DFT results

At the DFT (r2SCAN) level, an In atom (bonded to 5 O; 2.68 Å from the defect) at an O vacancy holding two H (charge +2; as one H on metal and a hydroxyl; the missing O was bonded to 1 In, 1 Ga and 1 Zn; nearest metals Zn at 1.9 Å, In at 2.1 Å, Ga at 2.7 Å, Zn at 3.4 Å and Zn at 3.4 Å) in a-InGaZnO4 (low density, 5.53 g/cc) (remark: not checked against measurements; a learned potential made the glass; without the cell's charged background, about 0.2 eV higher per unit of positive charge; with the core hole its sign may differ) shows a ΔE_B(In 1s, initial state) with respect to the pristine-film In average of 0.20 eV and an In 1s binding energy shift in the initial-state approximation, relative to the same atom without the defect of 0.47 eV.
At the DFT (r2SCAN) level, an In atom (bonded to 5 O; to 6 O without the defect; 2.72 Å from the defect) at an O vacancy (charge +2; the missing O was bonded to 2 In, 1 Ga and 1 Zn; nearest metals In at 2.0 Å, Zn at 2.3 Å, Ga at 2.3 Å, In at 2.7 Å and In at 3.4 Å) in amorphous multicomponent oxide with In, Ga and Zn cations in a mole ratio of 4:2:3 (remark: not checked against measurements; a learned potential made the glass; the structure isn't a minimum in HSE06; without the cell's charged background, about 0.2 eV higher per unit of positive charge; with the core hole its sign may differ) shows a ΔE_B(In 1s, initial state) with respect to the pristine-film In average of -0.04 eV and an In 1s binding energy shift in the initial-state approximation, relative to the same atom without the defect of 0.04 eV.
According to DFT (r2SCAN), an In atom (bonded to 5 O and 1 H; to 5 O without the defect; 2.17 Å from the defect) at interstitial H (charge -1; as H on metal; nearest metals In at 1.8 Å, In at 2.2 Å, Ga at 2.9 Å, In at 3.0 Å and Zn at 3.7 Å) in amorphous multicomponent oxide with In, Ga and Zn cations in a mole ratio of 3:1:1 (remark: not checked against measurements; a learned potential made the glass; usually not the lowest form at this charge; includes a lasting rearrangement of the glass; without the cell's charged background, about 0.2 eV higher per unit of positive charge; with the core hole its sign may differ) has a ΔE_B(In 1s, initial state) with respect to the pristine-film In average of 0.09 eV and an In 1s binding energy shift in the initial-state approximation, relative to the same atom without the defect of -0.16 eV.
According to DFT (r2SCAN), an In atom (with a share of the trapped electrons; neighbours O at 2.18, 2.25, 2.25 and 2.26 Å; nearest metal In at 3.08 Å; 1.91 Å from the defect) at an O vacancy holding one H (charge -1; as H on metal; the missing O was bonded to 3 In; nearest metals In at 1.8 Å, In at 1.9 Å, In at 2.2 Å, In at 3.5 Å and In at 3.5 Å) in am-In2O3 (remark: not checked against measurements; a learned potential made the glass; it may ionize in a larger cell; metals trap two of the electrons, and in HSE06 such forms are almost never as stable as charge +1; without the cell's charged background, about 0.2 eV higher per unit of positive charge; with the core hole its sign may differ) has a ΔE_B(In 1s, initial state) with respect to the pristine-film In average of 0.39 eV and an In 1s binding energy shift in the initial-state approximation, relative to the same atom without the defect of 0.15 eV.